ScHfPS<sub>2</sub> [#156], (10-13) slab | r²SCAN (remark: may be polar) | surface energy: 0.7 J/m2